Q: What does PET-OMAD-S (machine-learned potential) give for In2Sn7 in P-31m (+1% biaxial strain in the (0001) plane, other dimensions held)?
A: The strain energy is 1.778 meV/atom and the average in-plane normal stress (+ tensile, − compressive) is 1.061 GPa.

Q: What does MS0 give for Hg3S2Se in P63mc (ε_biax = +3% in the (0001) plane, all other strains zero)?
A: The strain energy is 16.85 meV/atom and the average in-plane normal stress (+ tensile, − compressive) is 3.220 GPa.